Simulation summary

hexagonal Au2Ni3Ba in #191 | r2SCAN | nearest neighbours (Ni–Au) 2.60 Å | nearest neighbours (Ba–Au) 3.17 Å
hexagonal ZnMgSc in #194 | r2SCAN | permittivity at 633 nm (ε1) 0.93 | permittivity at 633 nm (ε2) 16
triclinic Al3AgMg in #2 | r2SCAN | volume 17.8 Å³/atom
Na9FeMo6O24 in R-3 | HSE06 | calculated least direct gap 4.30 eV
monoclinic Zn3W4Y2C3 in #15 | r2SCAN | electrons per atom (filled shells, C 2p) 3.2 | band centre from the Fermi level (filled shells, C 2p) -5.12 eV
trigonal ZnCo2CaGe2 in #164 | r2SCAN | mean Bader charge (Ca) 1.40 e | mean Bader charge (Co) -0.30 e | mean Bader charge (Zn) 0.33 e | mean Bader charge (Ge) -0.56 e
orthorhombic CoFe2 in #63 | r2SCAN | reflectance (450 nm) 50 % | reflectance (550 nm) 52 % | reflectance (633 nm) 54 % | reflectance (650 nm) 54 %
triclinic Bi6MgO20As4 in #2 | r2SCAN | gap slope with pressure 49.6 meV/GPa | calculated gap slope with log volume -2.66 eV | calculated least direct gap slope with log volume -1.85 eV | hydrostatic bulk modulus 53.6 GPa
rhombohedral Ga2Cu15Ca2 in #166 | r2SCAN | electrons per atom (filled shells, Cu 3d) 9.8 | band centre from the Fermi level (filled shells, Cu 3d) -3.08 eV | electrons per atom (filled shells, Ga 4s) 1.4 | band centre from the Fermi level (filled shells, Ga 4s) -6.50 eV | electrons per atom (filled shells, Ga 4p) 2.7 | band centre from the Fermi level (filled shells, Ga 4p) -3.93 eV
Ni8Rh2Zn in C2/m | r2SCAN | magnetic moment 0.64 μB/atom
orthorhombic In2Cu2Ti3 in #65 | r2SCAN | plasma frequency 2.09 eV | rms Fermi velocity 2.51 ×10⁵ m/s | resistivity times mean free path 31.4 ×10⁻¹⁶ Ω m² | lowest plasma frequency 1.50 eV | highest plasma frequency 2.92 eV | resistivity times mean free path along best axis 18.2 ×10⁻¹⁶ Ω m²
monoclinic GaBa2LiSe4 in #11 | r2SCAN+rVV10 | volume 27.9 Å³/atom
tetragonal Ru2Ta3 in #123 | r2SCAN | states at Fermi level with spin-orbit coupling 0.80 per eV per atom | cohesive energy with spin-orbit coupling 7.28 eV/atom
trigonal AlTe in #164 | r2SCAN+rVV10 | formation energy -0.43 eV/atom
SrCoRhO6 in P1 | HSE06 | calculated band gap 1.48 eV
monoclinic ordered Rb0.5Na1.5TlI3 in #12 | r2SCAN+rVV10 | energy above hull 19 meV/atom | cohesive energy 2.71 eV/atom | density 4.80 g/cm³ | formation energy with spin-orbit coupling -1.206 eV/atom
orthorhombic ZnCsO in #71 | r2SCAN+rVV10 | formation energy -1.22 eV/atom
tetragonal Ga3Cu4La2Si in #115 | r2SCAN | resistivity times mean free path along worst axis 25.1 ×10⁻¹⁶ Ω m²
monoclinic C6H6ClN5 in #4 | r2SCAN+rVV10 | electron effective mass 6.40 m_e
Ca3Ga2Al4 in C2/m | r2SCAN | elastic constant (C46) -7.1 GPa
trigonal SnGe2Te3 in #164 | r2SCAN+rVV10 | states at Fermi level with spin-orbit coupling 0.002 per eV per atom
MnFe2Sn3 in Cmmm | r2SCAN | width of hyperbolic range 0.00 eV | mean interband ε2 from 800 to 2500 nm 33
tetragonal Fe2TaSc in #123 | r2SCAN | magnetic moment 0.00 μB/atom
Ca3Ni2In3 in C2/m | r2SCAN | reflectance (450 nm) 50 % | reflectance (550 nm) 55 % | reflectance (633 nm) 58 % | reflectance (650 nm) 59 %